Simulation summary

a-HfO2 with F coverage of 6.7 nm⁻², surface Hf atom (bonded to 3 O and 3 F, and to O of the adsorbate; 2.7 Å below the adsorbate-free surface's top heavy atom) beside intact adsorbed MoO2Cl2, at a coverage of 0.84/nm²
functional: PBEsol ΔSCF on r2SCAN+rVV10 geometries
remark: its lab check passed, but had no case like this; one small patch, and a learned potential made the glass; the surface is metastable, as it has a lower form; at best metastable, as a reacted form is lower; less sure for a transition metal in a compound
XPS chemical shift of Hf 4f7/2 from the substrate component: 0.66 eV